{"formula": "NaAlS₂", "sg": "I4₁/amd, No. 141", "xc": "DFT-LDA", "energy of formation [eV/atom]": -1.2}
{"formula": "FeCo₂Ni₃", "sg": "P4mm, No. 99", "xc": "DFT (r2SCAN)", "remark": "doubtful: it includes the strain energy of another functional's geometry", "energy of formation [eV/atom]": 0.0}
{"formula": "Ge₂Sb₂Se₅", "sg": "Cm, No. 8", "xc": "rVV10", "remark": "doubtful: it includes the strain energy of another functional's geometry", "energy of formation [eV/atom]": -0.2}
{"formula": "HfTiRuN₃", "sg": "P3m1, No. 156", "xc": "PET-OMAD-S (machine-learned potential)", "energy of formation [eV/atom]": -1.2}
{"formula": "BaCdC2O6", "sg": "R-3m", "xc": "DFT (PBEsol)", "energy of formation [eV/atom]": -1.8}
{"formula": "Au₆BSi₂", "sg": "P6̄2m, No. 189", "xc": "SevenNet-0 (machine-learned potential)", "energy of formation [eV/atom]": 0.2}
{"formula": "GdIr₄Ge₁₂", "sg": "Im3̄, No. 204", "xc": "PBE+U", "energy of formation [eV/atom]": -0.2}
{"formula": "PbSrZr₂O₆", "sg": "P4/mmm, No. 123", "xc": "DFT (PBEsol)", "energy of formation [eV/atom]": -2.9}
{"formula": "As2Sb2SeTe5", "sg": "Cm", "xc": "DFT-LDA", "energy of formation [eV/atom]": 0.0}
{"formula": "AgZr₂", "sg": "I4/mmm, No. 139", "xc": "DFT (PBE)", "energy of formation [eV/atom]": -0.1}
{"formula": "Ta₂O₅", "sg": "Pbam, No. 55", "xc": "DFT (PBE)", "remark": "doubtful: it includes the strain energy of another functional's geometry", "energy of formation [eV/atom]": -2.9, "expt.": "Ta2O5 (phase not stated): formation enthalpy -2050 kJ/mol, or -3.04 eV/atom (293 K)"}
{"formula": "LiSi₂", "sg": "P3̄m1, No. 164", "xc": "RPBE", "energy of formation [eV/atom]": 0.1}
{"formula": "Na6CdCl8", "sg": "Fm-3m", "xc": "DFT (PBEsol)", "energy of formation [eV/atom]": -1.7}
{"formula": "Ga5As3Sb2", "sg": "Imm2", "xc": "DFT (PBE)", "energy of formation [eV/atom]": -0.3}
{"formula": "Zn₂GaAl₃O₈", "sg": "R3̄m, No. 166", "xc": "SevenNet-0 (machine-learned potential)", "energy of formation [eV/atom]": -2.4}
{"formula": "CoHfTa₂O₈", "sg": "P2, No. 3", "xc": "PBE+U", "energy of formation [eV/atom]": -3.2}
{"formula": "PbRuO₃S", "sg": "Amm2, No. 38", "xc": "DFT (PBE)", "remark": "doubtful: it includes the strain energy of another functional's geometry", "energy of formation [eV/atom]": -0.6}
{"formula": "YSc₂N₃", "sg": "Cmcm, No. 63", "xc": "DFT (r2SCAN)", "energy of formation [eV/atom]": -2.0}
{"formula": "TaSeTe", "sg": "P6̄m2, No. 187", "xc": "rev-vdW-DF2", "energy of formation [eV/atom]": -0.5}
{"formula": "CdHgTe₂", "sg": "P4̄m2, No. 115", "xc": "MACE-MPA-0 (machine-learned potential)", "energy of formation [eV/atom]": -0.3}
{"formula": "MnSi₂", "sg": "I4/mcm, No. 140", "xc": "DFT (PBE)", "energy of formation [eV/atom]": -0.2}
{"formula": "WTi₃Si₄", "sg": "Pmm2, No. 25", "xc": "DFT (r2SCAN)", "energy of formation [eV/atom]": -0.4}
{"formula": "ScAlSe₂Te", "sg": "R3m, No. 160", "xc": "PBE+D3(BJ)", "energy of formation [eV/atom]": -1.0}
{"formula": "Ca₂SbBr", "sg": "P6̄m2, No. 187", "xc": "DFT (PBEsol)", "energy of formation [eV/atom]": -1.3}